{"compound": "Ca5Rh2Au", "space_group": "I4/mcm", "method": "DFT-r2SCAN", "reflectance (450 nm) [%]": 51, "reflectance (550 nm) [%]": 52, "reflectance (633 nm) [%]": 54, "reflectance (650 nm) [%]": 54}
{"compound": "CaYIn", "space_group": "P3m1", "method": "DFT-r2SCAN", "reflectance (450 nm) [%]": 40, "reflectance (550 nm) [%]": 45, "reflectance (633 nm) [%]": 51, "reflectance (650 nm) [%]": 52}
{"compound": "PdPt6Sn", "space_group": "P4/mmm", "method": "DFT-r2SCAN", "reflectance (450 nm) [%]": 59, "reflectance (550 nm) [%]": 63, "reflectance (633 nm) [%]": 64, "reflectance (650 nm) [%]": 64}
{"compound": "ZrIr2", "space_group": "Fd-3m, no. 227", "method": "DFT-r2SCAN", "reflectance (450 nm) [%]": 68, "reflectance (550 nm) [%]": 70, "reflectance (633 nm) [%]": 66, "reflectance (650 nm) [%]": 67}
{"compound": "La5PdGa4", "space_group": "P4/mmm, no. 123", "method": "DFT-r2SCAN", "reflectance (450 nm) [%]": 62, "reflectance (550 nm) [%]": 59, "reflectance (633 nm) [%]": 60, "reflectance (650 nm) [%]": 61}
{"compound": "Ta2Pt", "space_group": "Fmmm, no. 69", "method": "DFT-r2SCAN", "reflectance (450 nm) [%]": 58, "reflectance (550 nm) [%]": 57, "reflectance (633 nm) [%]": 57, "reflectance (650 nm) [%]": 57}
{"compound": "ScNi8", "space_group": "I4/mmm", "method": "DFT-r2SCAN", "reflectance (450 nm) [%]": 58, "reflectance (550 nm) [%]": 62, "reflectance (633 nm) [%]": 62, "reflectance (650 nm) [%]": 62}
{"compound": "Sr2Pd6AuGe", "space_group": "C2/m, no. 12", "method": "DFT-r2SCAN", "reflectance (450 nm) [%]": 52, "reflectance (550 nm) [%]": 56, "reflectance (633 nm) [%]": 53, "reflectance (650 nm) [%]": 53}
{"compound": "Sr2Au6In", "space_group": "P-3m1, no. 164", "method": "DFT-r2SCAN", "reflectance (450 nm) [%]": 61, "reflectance (550 nm) [%]": 69, "reflectance (633 nm) [%]": 69, "reflectance (650 nm) [%]": 69}
{"compound": "AgMg3Se4", "space_group": "Pm-3m, no. 221", "method": "DFT-r2SCAN", "reflectance (450 nm) [%]": 13, "reflectance (550 nm) [%]": 7, "reflectance (633 nm) [%]": 12, "reflectance (650 nm) [%]": 12}
{"compound": "Ni2CuZn", "space_group": "P4/mmm", "method": "DFT-r2SCAN", "reflectance (450 nm) [%]": 52, "reflectance (550 nm) [%]": 60, "reflectance (633 nm) [%]": 62, "reflectance (650 nm) [%]": 62}
{"compound": "CaNi2SiAs", "space_group": "I4mm", "method": "DFT-r2SCAN", "reflectance (450 nm) [%]": 41, "reflectance (550 nm) [%]": 36, "reflectance (633 nm) [%]": 37, "reflectance (650 nm) [%]": 40}